DFT results

ordered NaBeAs0.75P0.25 in I4mm; HSE06 (remark: doubtful: it includes the strain energy of another functional's geometry); E_mix (ref. NaBeP and NaBeAs, both P4/nmm) 1.558 meV per atom